Computed values

[r2SCAN+rVV10] Si(100)-(2×1) with one Si–OH and one Si–H on every dimer (same-side OH ordering along the row), reaction O-H* + SiH2Cl2 → O-SiH2Cl* + HCl (first ligand exchange), calculated in a cell of 1.18 square nanometers: μz(TS) − μz(initial surface) per cell with z pointing out of the surface = -0.51 e Å, net Hirshfeld charge on the reacting O centre at the saddle point = -0.18 e, net Hirshfeld charge on the reacting H centre at the saddle point = 0.13 e, net Hirshfeld charge on the reacting Si centre at the saddle point = 0.36 e, net Hirshfeld charge on the reacting Cl centre at the saddle point = -0.19 e, post-step minus pre-step surface dipole moment per cell (outward positive, any released gas excluded) = -0.04 e Å
[r2SCAN+rVV10] (100)-oriented Si0.5Ge0.5 with a 2×1 surface whose dimer atoms each carry one H, etch step (*Si)GeH3 → *SiH + GeH2(g) (GeH2 leaving; once the site has reacted with 2 H2), on the Ge atom starting with three Ge–H bonds (1.53, 1.53, 1.54 Å) and one Ge–Si bond (2.39 Å), rupture of the 1.53 and 2.39 Å bonds, 1.22 nm² per cell (remark: may include the relief of strain in an etched pit; one random arrangement of the alloy): post-reaction outward dipole of the simulation cell minus that of the pre-reaction surface (any gas-phase product excluded) = 0.02 e Å
[r2SCAN+rVV10] SiO2 (amorphous, free surface OH: 1.4 nm⁻²), etch step (*O)3Si(OH) + H2O(g) → (*O)2Si(OH)2 + *OH (H2O breaking the Si-O back bond), surface Si with pre-reaction bonds to O of 1.62, 1.64, 1.64 and 1.66 Å, of which the 1.66 Å one breaks, lateral cell area 1.45 nm² (remark: one patch of a glass that a learned potential made; one site of one small amorphous model; other bonds change too; the surface is metastable, as it has a lower form): out-of-plane dipole change per cell with the reaction products still adsorbed (relative to the surface before reaction, positive outwards) = 0.08 e Å
[r2SCAN+rVV10] amorphous Si3N4 functionalized with NH2 (4.3/nm²) and NH (4.3/nm²), etch step (*N)3SiF + HF(g) → (*N)2SiF2 + *NH (HF breaking the Si-N back bond, with a neighbouring group of the surface as the proton's relay), at the Si atom initially bonded to one F (1.61 Å) and three N (1.74, 1.74, 1.75 Å), 1.74 Å bond cleaved, 1.16 nm² surface cell (remark: one patch of a glass that a learned potential made; one site of one small amorphous model; the saddle covers only a later part of the step; the surface is metastable, as it has a lower form): change in the slab's outward dipole per simulation cell on going from the unreacted surface to the saddle point = -0.03 e Å, TS Hirshfeld charge (reacting Si atom) = 0.53 e, TS Hirshfeld charge (reacting F atom) = -0.17 e